First-principles data

monoclinic ordered Mg₀.₅Cd₀.₅S (Cm, #8) was studied in DFT (r2SCAN), where its theoretical minimum direct band gap equals 2.599 eV.

Within rev-vdW-DF2, a substitutional hafnium impurity at the yttrium site (Hf_Y) in hexagonal YScB₄ (P6/mmm, #191) (1 of 9 replaced) is found to have a density of states within about 0.4 eV of the Fermi energy of 0.307 states/eV per atom.

A substitutional gold impurity at the cobalt site (Au_Co) in L12 TaCo₃ (1 of 24 replaced) was studied in DFT (r2SCAN), where its density of states within about 0.4 eV of the Fermi energy equals 0.794 states/eV per atom.

Within r2SCAN+SOC, tetragonal YScTe (100) (P4/nmm, #129) (6.3 Å thick layer) is found to have a density of states within about 0.2 eV of the Fermi energy of 1.091 states/eV per atom.

Within HSE12, tetragonal Ir₃RhAl₄ (100) (I4/mmm, #139) (8.4 Å thick layer) is found to have a theoretical band gap of 0.00 eV.

monoclinic Sr₄Al₂Ge₂AsP (Pm, #6) was studied in hybrid DFT (HSE06) (remark: doubtful: it includes the strain energy of another functional's geometry), where its alloy formation enthalpy from the P21/m parent compounds Sr₂AlGeP and Sr₂AlGeAs equals 0.552 meV per atom.

Within DFT (r2SCAN), a substitutional yttrium impurity at the molybdenum site (Y_Mo) (6-fold site) in tetragonal Mo₃B₂ (P4/mbm, #127) (1 of 18 replaced) is found to have a density of states within about 0.4 eV of the Fermi energy of 0.465 states/eV per atom.

Within r2SCAN+SOC, tetragonal WPd₄ (I4/m, #87) is found to have a density of states within about 0.2 eV of the Fermi energy of 0.696 states/eV per atom.